PBEsol run on barium iron tantalate (Ba2FeTaO6) in P4/mmm, P4/mmm chemical order, 33% hetero-pairs finished: magnetization M = 0.41 μB/atom
r²SCAN run on Ti2Cu3 in I4/mmm finished: magnetization M = 0.26 μB/atom
HSE06 run on TiTaO4 in Cmc21 finished: magnetization M = 0.17 μB/atom
PBEsol run on CoRuNi2 in Pmm2, P4mm order finished: magnetization M = 0.45 μB/atom
HSE12s run on NpCo2Ge2 in I4/mmm finished: magnetization M = 1.45 μB/atom
PBEsol run on Mn2PtPdNi2 in P4/mmm, at a pressure of 6 GPa finished: magnetization M = 1.47 μB/atom
PBEsol run on UAu2 in Cmmm finished: magnetization M = 0.00 μB/atom
PBEsol run on CrCdO6I in P-31c finished: magnetization M = 0.33 μB/atom
PBEsol run on infinite-layer YNiO2 in P4/mmm (remark: doubtful) finished: magnetization M = 0.04 μB/atom
optPBE-vdW run on FeCoNi2 in I4/mmm, ε_biax = +2.4% in the (001) plane, all other strains zero finished: magnetization M = 1.42 μB/atom
optB88-vdW run on CoAg in P3m1 finished: magnetization M = 0.82 μB/atom
PBEsol run on MoNi3 in R-3m, on the lattice of MoPd3 (remark: doubtful: two programs disagree under PBEsol) finished: magnetization M = 0.33 μB/atom
vdW-DF run on rutile VO2 in P42/mnm, +3% uniaxial strain along [110] finished: magnetization M = 0.33 μB/atom
OFR2 run on NpSn3 in Pm-3m finished: magnetization M = 0.00 μB/atom
LDA+U run on ordered NpOI0.25Br0.75 in I4mm finished: magnetization M = 1.33 μB/atom
TM run on CrAu3 in Pm-3m, +2% biaxial strain in the (001) plane, other dimensions held finished: magnetization M = 1.13 μB/atom